Simulation summary

When silicon dioxide (SiO2) in P4_12_12 (P = 4 GPa) is calculated with BKS (force field), the enthalpy difference with respect to the P63/mmc structure is -135.4 meV per atom.
We ran LDA on zinc-blende gallium(III) nitride (P = 10 GPa) and found that its enthalpy difference with respect to the P63/mmc structure is -222.4 meV per atom.
When sodium disulfide (NaS) in Fm-3m (P = 6 GPa) is calculated with PET-OMat-S (machine-learned potential), the enthalpy difference with respect to the P63/mmc structure is 541.4 meV per atom.
When NiAs-type AlP in P63/mmc (at 2 GPa, started as NiAs type) is calculated with GFN1-xTB (tight binding), the enthalpy difference with respect to the P63/mmc structure is -261.6 meV per atom.
We ran r²SCAN+rVV10 on cobalt(II) selenide (CoSe) in P6_3mc (P = 3 GPa) (remark: doubtful: it includes the strain energy of another functional's geometry) and found that its enthalpy difference with respect to the P63/mmc structure is 202.7 meV per atom.
When 2H-gallium(III) phosphide (P = 1.5 GPa) is calculated with revTPSS (remark: doubtful: it includes the strain energy of another functional's geometry), the enthalpy difference with respect to the P63/mmc structure is -479.9 meV per atom.
We ran PBE on WC-type hafnium mononitride (P = 5 GPa) (remark: doubtful: it includes the strain energy of another functional's geometry) and found that its enthalpy difference with respect to the P63/mmc structure is 370.7 meV per atom.